DFT results

SrH2 [#225] was studied in HSE06@PBE, where its calculated energy gap equals 1.74 eV.